1. Zn-Mo co-doped wurtzite GaN with 6.25% Zn and 2.08% Mo on the cation sites, zero stress, one Ga44Zn3MoN48 special quasirandom structure (SQS), single-domain: r2SCAN+rVV10 (remark: this method missed its lab check) piezoelectric charge coefficient (d33) 2.9 pm/V, piezoelectric charge coefficient (d31) -1.5 pm/V, piezoelectric charge coefficient (d15) -3.2 pm/V, effective piezoelectric coefficient d33,f of a clamped film along c 2.09 pm/V
2. otherwise H-covered Si(001)-2×1, reaction Si2Cl6(g) → Si2Cl5* + Cl* (dissociative adsorption) at the two atoms of one dimer (bare Si and bare Si), 2.36 nm² cell: HSE06-D3(BJ)//r2SCAN+rVV10 (remark: its k-points omit Γ, so the gap may be too wide) calculated thin-slab band gap including surface states before the reaction 1.55 eV, top of the slab's occupied states referenced to vacuum before the step -5.34 eV, slab LUMO energy relative to vacuum before the reaction step -3.79 eV, calculated energy gap of the thin slab including surface states at the reaction's saddle point 1.57 eV, calculated post-reaction bandgap of the thin slab with surface states included and the products still adsorbed 2.39 eV
3. a-SiO2 terminated by OH at an areal density of 4.1 nm⁻², band of the wag of CH2 bonded to C and N (mixed with the umbrella of CH3 bonded to C; 2 modes per cell) at the reacting site before the step O-H* + O-Hf(NEtMe)3* → (O)2Hf(NEtMe)2* + HNEtMe (earlier: Hf(NEtMe)4 binds at O-H and loses NEtMe as HNEtMe), 1.5 nm² supercell: rev-vdW-DF2 (remark: not checked against measurements; one small patch, and a learned potential made the glass) IR intensity per cell with the field normal to the surface 14 km/mol
4. a-InGaZnO (In:Ga:Zn = 10:1:1), O atom (bonded to 3 In and 1 Ga; 2.83 Å from the defect) at interstitial H (charge -1; as a hydroxyl; nearest metals In at 2.6 Å, Ga at 2.7 Å, In at 2.7 Å, In at 3.1 Å and Zn at 3.2 Å): r2SCAN (remark: not checked against measurements; a learned potential made the glass; metals trap two of the electrons, and in HSE06 such forms are almost never as stable as charge +1; includes a lasting rearrangement of the glass; without the cell's charged background, about 0.2 eV higher per unit of positive charge; with the core hole its sign may differ) initial-state oxygen 1s core-electron binding energy minus its mean value in the film without defects 0.17 eV, defect-induced initial-state shift in the O 1s binding energy of the same atom 0.12 eV